formula	symmetry	system	functional	result
zircon-type HfSiO4	-	complex formed by a La-on-Hf substitution and the H interstitial (La_Hf–H_i)	PBE0	(+/2+) charge transition level above the VBM 0.58 eV; (0/+) charge transition level above the VBM 0.65 eV; (2-/0) charge transition level above the VBM 5.43 eV
BaSi4O9	P321	Cr on Si's site, site 6g at 0.15 0.66 0.41	r2SCAN with HSE06 band edges	ZPL for capture of a valence-band hole (initial charge state -1) 3.70 eV; Franck–Condon shift for hole capture at charge -1 1.26 eV; mean phonon energy Eph for capture of a hole by the -1 charge state 83 meV; Huang–Rhys factor (lower bound) for hole capture in the -1 charge state 15.2; classical nonradiative hole-trapping barrier (defect charge -1 before capture) 1.18 eV; vertical emission energy for radiative hole capture by the -1 state 2.44 eV